Computed values

* K2InSi4O10(OH) [P2_1/m]: DFT-r2SCAN hole effective mass along the b axis 3.6 m_e, hole effective mass at 2° from the c axis 14 m_e
* C12H22Cl2CoN2O12 [P-1]: r2SCAN+U+rVV10 hole effective mass at 15° from the c axis 27 m_e, hole effective mass at 9° from the b axis 48 m_e
* PuP4O12 [P-1]: DFT-r2SCAN hole effective mass along a direction 6° from [1−10] 5.2 m_e, hole effective mass along a direction 7° from [110] 10 m_e
* barium strontium lead chloride BaSr2PbCl8 [Pmmm]: r2SCAN+rVV10 hole effective mass along the b axis 1.2 m_e, mh* (∥ a) 3.9 m_e, hole effective mass along [001] 4.8 m_e
* LiMg3(PO4)(P2O7) [Pnma]: DFT-r2SCAN mh* (∥ a) 5.9 m_e, hole effective mass along the b axis 10 m_e, hole effective mass along [001] 15 m_e
* Sc2CI2 [P-3m1]: r2SCAN+rVV10 mh* (ab plane) 0.35 m_e, hole effective mass along [001] 2.9 m_e
* NaNi(CO3)(SO4) [P2_1]: r2SCAN+U hole effective mass along the b axis 1.2 m_e, mh* (∥ a) 17 m_e
* potassium thallium protactinium bromide KTl2PaBr8 [P2/m]: r2SCAN+rVV10 hole effective mass at 3° from the c axis 1.3 m_e, hole effective mass at 3° from the normal to the bc plane 4.6 m_e, hole effective mass along the b axis 5.7 m_e
* Sr4HfTi3O12 [Cmmm]: DFT-r2SCAN hole effective mass along [001] 1.8 m_e, mh* (∥ a) 2.4 m_e, hole effective mass along the b axis 2.5 m_e
* barium magnesium zirconium oxide BaMg2Zr2O7 [I4/mmm]: DFT-r2SCAN mh* (ab plane) 1.2 m_e
* rubidium barium arsenide RbBaAs3 [C2/m]: r2SCAN+rVV10 hole effective mass at 19° from the a axis 1.4 m_e, mh* (19° from c*) 3.4 m_e, hole effective mass along the b axis 4.7 m_e
* NaCa2MnBr8 [P2/m]: r2SCAN+U+rVV10 hole effective mass along a direction 16° from [101] 1.1 m_e, hole effective mass along a direction 11° from [10−1] 7.2 m_e, hole effective mass along the b axis 20 m_e